Computed values

pristine tantalum (110) substrate, surface Ta atom (bonded to 10 Ta, and to C and Ru of the adsorbate; level with the adsorbate-free surface's top heavy atom; one of 3 alike) beside the adsorbed product of the step Ru(dmbd)(CO)3 → Ru(dmbd)(CO)2* + CO* (dmbd = 2,3-dimethylbutadiene), coverage 0.81 per nm²
functional: r2SCAN on r2SCAN+rVV10 geometries
remark: the product may have lower forms
Ta Bader charge (ground state): 0.39 e
atoms-in-molecules (AIM) charge on Ta with the core vacancy present and its charge counted: -0.38 e
difference between the highest and lowest initial-state Ta 4f7/2 shifts of like atoms: 0.31 eV